Relaxed structures from a DFT study of the gas-phase protolysis Ti(CH3)2Cp2 + N2H4 → Ti(NH2NH)(CH3)Cp2 + CH4

They can include metastable forms and fragments. Learned potentials proposed many of the starting structures.

A free molecule (11 C, 16 H, 2 N and 1 Ti atoms, singlet), relaxed in ωB97X-D3(BJ):
30
pbc="F F F"
Ti -0.047 0.055 0.022
C -1.354 -0.98 -1.359
H -1.886 -0.326 -2.071
H -2.109 -1.552 -0.796
H -0.76 -1.7 -1.946
C -0.468 1.832 1.558
H 0.31 2.555 1.796
C -1.42 1.942 0.509
H -1.502 2.763 -0.201
C -2.256 0.807 0.559
H -3.087 0.596 -0.109
C -1.815 -0.014 1.624
H -2.243 -0.978 1.897
C -0.715 0.627 2.247
H -0.134 0.245 3.085
C 0.848 0.579 -2.121
H 0.225 0.497 -3.009
C 0.998 1.726 -1.316
H 0.521 2.691 -1.481
C 1.883 1.402 -0.251
H 2.211 2.073 0.541
C 2.287 0.059 -0.415
H 2.925 -0.513 0.255
C 1.638 -0.456 -1.557
H 1.706 -1.483 -1.908
N 0.449 -1.58 0.929
H -0.104 -1.897 1.715
N 1.331 -2.605 0.494
H 0.798 -3.324 0.012
H 1.771 -3.043 1.298
